compound & symmetry & case & method & calculated electronic band gap [eV] & experimental value \\
\hline
Pd2Sn2Se5S & Cm & - & DSH & 1.89 & - \\
RbAuICl & Cm & on the lattice of KAuICl & evGW@r²SCAN & 6.59 & - \\
Ge2Si5C & Amm2 & - & PBEsol+SOC & 0.00 & - \\
BaMg2P2O8 & P-3 & - & mBJ & 8.07 & - \\
rubidium monoxide & P4_2/mnm & - & DFT-HSE06 & 1.30 & - \\
AuAg & R-3m & - & DFT-r2SCAN & 0.00 & - \\
In5PBi2Sb2 & C2/m & - & DFT-PBEsol & 0.00 & - \\
Pb2CdSnTe4 & R-3m & - & BEEF-vdW & 0.37 & - \\
CsLiTeBr5Cl & P1 & - & evGW0@PBEsol & 4.57 & - \\
Hf2NbN2 & R3m & - & PBEsol+DMFT & 0.00 & - \\
Te2Se & R3m & -2.4% biaxial strain in the (0001) plane & rev-vdW-DF2 & 0.35 & - \\
Co3InC & Pm-3m & - & SOGGA & 0.00 & - \\
antimony(III) oxide & P2_1/c & -1.2% biaxial strain in the (010) plane & HSE06+D3(BJ) & 3.36 & unstrained Sb2O3 (phase not stated): band gap 4.2 eV \\
Nb3Mo2Co & P4/mmm & - & PBEsol+SOC & 0.00 & - \\
Hf3TaS6TeSe & Cm & - & optB88-vdW & 0.00 & - \\
AgPbAlTe3 & Cm & - & DFT-HSE06 & 1.52 & - \\